{"compound": "monoclinic PbSn2ZnS4", "space_group": "P2/m, no. 10", "method": "PBEsol", "density of states N(E) averaged over approximately EF ± 0.2 eV [states/eV per atom]": 0.096}
{"compound": "trigonal TiPtSe2Te2", "space_group": "P3m1, no. 156", "method": "optB88-vdW", "density of states N(E) averaged over approximately EF ± 0.2 eV [states/eV per atom]": 0.360}
{"compound": "rhombohedral NaLi2Rh3O6", "space_group": "R-3, no. 148", "method": "PBEsol", "incompressibility [GPa]": 119}
{"compound": "tetragonal Cd5Cu3", "space_group": "I4mm, no. 107", "method": "PET-MAD-S 1.6 (machine-learned potential)", "lowest zone-center optical phonon frequency (negative if imaginary) [cm⁻¹]": 14.47}